Calculated properties

Calculations on Mo(NH$_{2}$)Cl* rearrangement to Mo(HCl)(NH)* over Mo/N-terminated β-Mo$_{2}$N(001) with harmonic transition-state theory on rev-vdW-DF2 (remark: this method missed its lab check on barriers; the program warned about an electronic state) yield a log10 of the forward rate constant in s⁻¹ (200 °C) of -13.1, a log10 of the forward rate constant in s⁻¹ (300 °C) of -8.3 and a log10 of the forward rate constant in s⁻¹ (400 °C) of -4.9. With harmonic transition-state theory on r²SCAN+rVV10//rev-vdW-DF2, we obtain for the reaction TiNBr3* → TiNBr2* + Br* on N/Ti-terminated TiN(100) (remark: the same calculation in rev-vdW-DF2 missed its lab check on barriers) a log10 of the forward rate constant in s⁻¹ (200 °C) of 7.1, a log10 of the forward rate constant in s⁻¹ (300 °C) of 8.1, a log10 of the forward rate constant in s⁻¹ (400 °C) of 8.7 and a log10 of the backward rate constant in s⁻¹ (300 °C, per site at unit coverages) of 9.0. With harmonic transition-state theory on r²SCAN+rVV10//rev-vdW-DF2, we obtain for the reaction chain-C6* → 2 CCC* on Ru(10-15) (chain-C6: a chain of bare carbon atoms) (remark: the same calculation in rev-vdW-DF2 missed its lab check on barriers) a log10 of the forward rate constant in s⁻¹ (200 °C) of 0.4, a log10 of the forward rate constant in s⁻¹ (300 °C) of 2.6, a log10 of the forward rate constant in s⁻¹ (400 °C) of 4.2 and a log10 of the backward rate constant in s⁻¹ (300 °C, per site at unit coverages) of 2.6. Calculations on the CH$_{3}$NH$_{2}$* → CH$_{2}$NH$_{2}$* + H* step on ruthenium/silicon-terminated CsCl-type RuSi(110) with harmonic transition-state theory on optB88-vdW//rev-vdW-DF2 (remark: the same calculation in rev-vdW-DF2 missed its lab check on barriers) yield a log10 of the forward rate constant in s⁻¹ (200 °C) of -0.5, a log10 of the forward rate constant in s⁻¹ (300 °C) of 1.7, a log10 of the forward rate constant in s⁻¹ (400 °C) of 3.3, a log10 of the backward rate constant in s⁻¹ (300 °C, per site at unit coverages) of 6.3 and a log10 of the reaction probability per collision from the gas (300 °C) of -5.6. With harmonic transition-state theory on RPBE//rev-vdW-DF2, we obtain for the elementary step MoO$_{2}$Br$_{2}$* + H* ⟶ MoO$_{2}$Br* + HBr* on H-precovered Mo(110) at 5.3 H per nm² (lateral cell area: 1.12 nm²) (remark: it may split as it lands; no saddle, and the path may rise further; may be too fast, as any rise to the separated fragments isn't counted) a log10 of the forward rate constant in s⁻¹ (200 °C, per site at unit coverages) of -11.3, a log10 of the forward rate constant in s⁻¹ (300 °C, per site at unit coverages) of -6.9 and a log10 of the forward rate constant in s⁻¹ (400 °C, per site at unit coverages) of -3.8. With harmonic transition-state theory on r²SCAN+rVV10//rev-vdW-DF2, we obtain for loss of one F atom from adsorbed SiF$_{2}$ to the surface, forming SiF* and F*, on Si-terminated TiSi$_{2}$ (C54) (111) (remark: the same calculation in rev-vdW-DF2 missed its lab check on barriers; the surface itself rearranges) a log10 of the forward rate constant in s⁻¹ (200 °C) of 1.5, a log10 of the forward rate constant in s⁻¹ (300 °C) of 3.3, a log10 of the forward rate constant in s⁻¹ (400 °C) of 4.6, a log10 of the backward rate constant in s⁻¹ (300 °C, per site at unit coverages) of 8.3 and a log10 of the reaction probability per collision from the gas (300 °C) of 0.0. With harmonic transition-state theory on optB88-vdW//rev-vdW-DF2, we obtain for hydrogenation of the surface acac ligand to Hacac* by N$_{2}$H$_{4}$*, leaving NH$_{2}$NH*, on Ir(211) (Hacac: acetylacetone (enol), acac: acetylacetonate) (remark: the same calculation in rev-vdW-DF2 missed its lab check on barriers) a log10 of the forward rate constant in s⁻¹ (200 °C, per site at unit coverages) of 4.1, a log10 of the forward rate constant in s⁻¹ (300 °C, per site at unit coverages) of 5.8, a log10 of the forward rate constant in s⁻¹ (400 °C, per site at unit coverages) of 7.0 and a log10 of the backward rate constant in s⁻¹ (300 °C, per site at unit coverages) of 7.6. Calculations on fluorine transfer from adsorbed SiCl$_{3}$F to the Si-terminated (10$\bar{1}$1) surface of hexagonal MoSi$_{2}$ to form adsorbed SiCl$_{3}$ with harmonic transition-state theory on r²SCAN+rVV10//rev-vdW-DF2 (remark: the same calculation in rev-vdW-DF2 missed its lab check on barriers) yield a log10 of the forward rate constant in s⁻¹ (200 °C) of 0.0, a log10 of the forward rate constant in s⁻¹ (300 °C) of 2.1, a log10 of the forward rate constant in s⁻¹ (400 °C) of 3.6, a log10 of the backward rate constant in s⁻¹ (300 °C, per site at unit coverages) of 0.5 and a log10 of the reaction probability per collision from the gas (300 °C) of -10.7. Calculations on the reaction HN(CH3)2* → N(CH3)2* + H* on Cu(111) with harmonic transition-state theory on RPBE//rev-vdW-DF2 yield a log10 of the forward rate constant in s⁻¹ (200 °C) of -1.8, a log10 of the forward rate constant in s⁻¹ (300 °C) of 0.9, a log10 of the forward rate constant in s⁻¹ (400 °C) of 2.8, a log10 of the backward rate constant in s⁻¹ (300 °C, per site at unit coverages) of 8.2 and a log10 of the reaction probability per collision from the gas (300 °C) of -16.0. Calculations on the reaction CuH* + H* → Cu* + H2* on Al-terminated θ-CuAl2(001) with harmonic transition-state theory on r²SCAN+rVV10//rev-vdW-DF2 (remark: the same calculation in rev-vdW-DF2 missed its lab check on barriers; the saddle is only one stage's, and another may be higher; a lower minimum lies just before the saddle; DFT didn't follow the whole path) yield a log10 of the forward rate constant in s⁻¹ (200 °C, per site at unit coverages) of 8.1, a log10 of the forward rate constant in s⁻¹ (300 °C, per site at unit coverages) of 9.0 and a log10 of the forward rate constant in s⁻¹ (400 °C, per site at unit coverages) of 9.7. With harmonic transition-state theory on RPBE//rev-vdW-DF2, we obtain for the surface reaction Al(C$_{2}$H$_{5}$)$_{3}$* + IrCl(CO)$_{3}$* ⟶ Al(C$_{2}$H$_{5}$)$_{3}$Cl* + Ir(CO)$_{3}$* on the Al/Ir-terminated IrAl(110) slab (remark: a bond is so stretched that an adsorbate may be little more than its pieces; the barrier may be far too high, as the path may not begin at the reactant's lowest pose; no saddle was found on the path) a log10 of the forward rate constant in s⁻¹ (200 °C, per site at unit coverages) of 5.1, a log10 of the forward rate constant in s⁻¹ (300 °C, per site at unit coverages) of 6.4, a log10 of the forward rate constant in s⁻¹ (400 °C, per site at unit coverages) of 7.4 and a log10 of the backward rate constant in s⁻¹ (300 °C, per site at unit coverages) of 4.9. Calculations on *AlH$_{3}$F → *AlH$_{2}$F + *H on the Al/Rh-terminated RhAl(110) facet with harmonic transition-state theory on rev-vdW-DF2 (remark: this method missed its lab check on barriers) yield a log10 of the forward rate constant in s⁻¹ (200 °C) of 12.7, a log10 of the forward rate constant in s⁻¹ (300 °C) of 12.8, a log10 of the forward rate constant in s⁻¹ (400 °C) of 12.9 and a log10 of the backward rate constant in s⁻¹ (300 °C, per site at unit coverages) of 8.5. Calculations on the surface reaction SiHF$_{3}$* → SiF$_{3}$* + H* on the Si-terminated IrSi(011) surface (axes b < a < c) with harmonic transition-state theory on r²SCAN+rVV10//rev-vdW-DF2 (remark: the same calculation in rev-vdW-DF2 missed its lab check on barriers) yield a log10 of the forward rate constant in s⁻¹ (200 °C) of 11.5, a log10 of the forward rate constant in s⁻¹ (300 °C) of 11.5, a log10 of the forward rate constant in s⁻¹ (400 °C) of 11.5, a log10 of the backward rate constant in s⁻¹ (300 °C, per site at unit coverages) of -1.7 and a log10 of the reaction probability per collision from the gas (300 °C) of -1.1. With harmonic transition-state theory on rev-vdW-DF2, we obtain for the reaction RhO(EtCp)* → Rh(EtCp)* + O* on Rh(111) (remark: this method missed its lab check on barriers) a log10 of the forward rate constant in s⁻¹ (200 °C) of 11.5, a log10 of the forward rate constant in s⁻¹ (300 °C) of 11.8, a log10 of the forward rate constant in s⁻¹ (400 °C) of 11.9 and a log10 of the backward rate constant in s⁻¹ (300 °C, per site at unit coverages) of 9.3. Calculations on CHCHCHCHCH* → CHCHCHCHC* + H* on W(110) with harmonic transition-state theory on rev-vdW-DF2 (remark: this method missed its lab check on barriers) yield a log10 of the forward rate constant in s⁻¹ (200 °C) of 9.8, a log10 of the forward rate constant in s⁻¹ (300 °C) of 10.5, a log10 of the forward rate constant in s⁻¹ (400 °C) of 10.9 and a log10 of the backward rate constant in s⁻¹ (300 °C, per site at unit coverages) of 4.8. Calculations on MoOCl$_{4}$* + Si* → MoOCl$_{3}$* + SiCl* on Si-terminated Mo$_{5}$Si$_{3}$(110) with harmonic transition-state theory on RPBE//rev-vdW-DF2 yield a log10 of the forward rate constant in s⁻¹ (200 °C, per site at unit coverages) of 5.6, a log10 of the forward rate constant in s⁻¹ (300 °C, per site at unit coverages) of 7.0 and a log10 of the forward rate constant in s⁻¹ (400 °C, per site at unit coverages) of 8.0. With harmonic transition-state theory on optB88-vdW//rev-vdW-DF2, we obtain for the surface reaction Ti(CH$_{3}$C(CH$_{2}$)CH$_{3}$)Cl$_{3}$(ads) → TiCl$_{3}$(ads) + CH$_{3}$C(CH$_{2}$)CH$_{3}$(ads) on Al-terminated Al$_{3}$Ti(110) (remark: the same calculation in rev-vdW-DF2 missed its lab check on barriers; the barrier may be far too high, as the path may not begin at the reactant's lowest pose) a log10 of the forward rate constant in s⁻¹ (200 °C) of 7.5, a log10 of the forward rate constant in s⁻¹ (300 °C) of 8.7, a log10 of the forward rate constant in s⁻¹ (400 °C) of 9.5 and a log10 of the backward rate constant in s⁻¹ (300 °C, per site at unit coverages) of 7.7. With harmonic transition-state theory on r²SCAN+rVV10//rev-vdW-DF2, we obtain for the reaction Si$_{3}$H$_{8}$* + F* → SiH$_{3}$SiH$_{2}$SiH$_{2}$* + HF* on Si-terminated tetragonal WSi$_{2}$(112) (remark: the same calculation in rev-vdW-DF2 missed its lab check on barriers) a log10 of the forward rate constant in s⁻¹ (200 °C, per site at unit coverages) of -9.0, a log10 of the forward rate constant in s⁻¹ (300 °C, per site at unit coverages) of -5.4, a log10 of the forward rate constant in s⁻¹ (400 °C, per site at unit coverages) of -2.8 and a log10 of the backward rate constant in s⁻¹ (300 °C, per site at unit coverages) of 2.0. With harmonic transition-state theory on optB88-vdW//rev-vdW-DF2, we obtain for *CH$_{3}$N(CH$_{3}$)CH$_{2}$CHNCH$_{3}$ → *CH$_{3}$N(CH$_{3}$)CH$_{2}$CNCH$_{3}$ + *H on CoSi$_{2}$(111) (Si-terminated) (remark: the same calculation in rev-vdW-DF2 missed its lab check on barriers) a log10 of the forward rate constant in s⁻¹ (200 °C) of 9.4, a log10 of the forward rate constant in s⁻¹ (300 °C) of 10.1, a log10 of the forward rate constant in s⁻¹ (400 °C) of 10.6, a log10 of the backward rate constant in s⁻¹ (300 °C, per site at unit coverages) of 7.3 and a log10 of the reaction probability per collision from the gas (300 °C) of 0.0.